First-principles data

GaN, pair made of a Ga vacancy defect and a B dopant on a Ga site (VGa–BGa), ground-state configuration along the migration path by HSE (remark: a rival form or path lies close; not checked against measurements) -> relaxation volume in charge state -3 with the Fermi level at the valence band maximum -8.2 Å^3, relaxation volume for q = -3, E$_F$ at the CBM -26.5 Å^3
monoclinic HfO2 (P21/c), Mg on Hf's site next to N on O's site, in its lowest form at each charge by DD-r2SCAN (remark: not checked against measurements) -> relaxation volume in charge state +1 with the Fermi level at the valence band maximum 2.6 Å^3, relaxation volume for q = +1, E$_F$ at the CBM 3.9 Å^3, change in formation energy per unit tensile biaxial strain in the (001) plane for charge state +1 with the Fermi level at the valence band maximum -128 meV/%, ∂E$_{form}$/∂ε for [100] uniaxial loading with free lateral relaxation, tensile strain positive, charge +1, Fermi energy at the VBM -79 meV/%
ScAl$_3$ (No. 221), Al vacancy at the (111) antiphase boundary, fault vector 1/2[1$\bar{1}$0] by r2SCAN (VASP) -> defect relaxation volume away from the fault, in the bulk-like region -1.1 Å^3
diamond cubic Si (Fd-3m), interstitial O, in the lowest form on its migration path by GGA-PBEsol (remark: the same calculation in r2SCAN missed its lab check) -> V$_{rel}$ (q = 0) 11.5 Å^3
beta-Si$_3$N$_4$ (No. 176), pair made of a N vacancy defect and a C dopant on a N site (VN–CN), minimum-energy configuration at every charge state by HSE (remark: not checked against measurements) -> relaxation volume in charge state +2 with the Fermi level at the valence band maximum 9.0 Å^3, relaxation volume for q = +2, E$_F$ at the CBM 13.4 Å^3, change in formation energy per unit tensile biaxial strain in the (001) plane for charge state +2 with the Fermi level at the valence band maximum -344 meV/%, rate of change of the formation energy with uniaxial-stress tensile strain along [100], q = +2, Fermi energy at the valence band edge, lowest value over orientations -157 meV/%, maximum strain derivative of the defect formation energy over orientations, uniaxial tension along [100], charge state +2, Fermi level at the VBM -65 meV/%
rock-salt TiC (No. 225), interstitial H (H$_{\mathrm{i}}$), ground-state configuration along the migration path by RPBE (remark: not checked against measurements) -> defect relaxation volume 2.8 Å^3
bixbyite In$_2$O$_3$ (No. 206), pair made of an In vacancy defect and a Ca dopant on an In site (VIn–CaIn), ground-state configuration along the migration path by r²SCAN (remark: the pair may not be bound; a rival form or path lies close; an unsure charge correction; not checked against measurements) -> relaxation volume in charge state -4 with the Fermi level at the valence band maximum 16.1 Å^3, relaxation volume for q = -4, E$_F$ at the CBM -5.5 Å^3
alpha-Al$_2$O$_3$, Sn dopant on an Al site (SnAl), minimum-energy configuration at every charge state by HSE (remark: not checked against measurements) -> relaxation volume in charge state -1 with the Fermi level at the valence band maximum 16.9 Å^3, relaxation volume for q = -1, E$_F$ at the CBM 8.7 Å^3, change in formation energy per unit tensile biaxial strain in the (001) plane for charge state -1 with the Fermi level at the valence band maximum -640 meV/%, ∂E$_{form}$/∂ε for [100] uniaxial loading with free lateral relaxation, tensile strain positive, charge -1, Fermi energy at the VBM -224 meV/%
Al, pair made of a monovacancy and a Mo substitutional (VAl–MoAl), ground-state configuration along the migration path by RPBE (remark: the same calculation in PBEsol missed its lab check) -> defect relaxation volume -11.0 Å^3
4H-SiC, Cd dopant on a Si site (CdSi), minimum-energy configuration at every charge state by r²SCAN (remark: not checked against measurements) -> relaxation volume in charge state -1 with the Fermi level at the valence band maximum 10.8 Å^3, relaxation volume for q = -1, E$_F$ at the CBM 10.4 Å^3, change in formation energy per unit tensile biaxial strain in the (001) plane for charge state -1 with the Fermi level at the valence band maximum -214 meV/%, rate of change of the formation energy with uniaxial-stress tensile strain along [100], q = -1, Fermi energy at the valence band edge, lowest value over orientations -126 meV/%, maximum strain derivative of the defect formation energy over orientations, uniaxial tension along [100], charge state -1, Fermi level at the VBM -66 meV/%
AlNi$_3$ (No. 221), C diffusing interstitially, highest saddle point along the three-dimensional migration path, C adjacent to 4 Ni and 2 Al by r²SCAN (remark: run without spin, though r2SCAN would give the crystal moments; rough, from a coarse k-mesh) -> defect relaxation volume 9.7 Å^3
Ni, Ir substitutional (IrNi) by RPBE (remark: this method missed its lab check) -> defect relaxation volume 4.5 Å^3, rate of change of formation energy with (111) in-plane biaxial tensile strain -71 meV/%, strain coefficient of the formation energy for uniaxial stress along [100], tension positive -14 meV/%